- Au3SbBi2, thin film exposing the (100) face, ~14 Å slab cut parallel to {11-20} of the hexagonal parent structure, with Pb occupying the outermost Bi sites: GGA-PBEsol D(E) averaged from about 0.2 eV below to about 0.2 eV above EF 0.436 states/eV per atom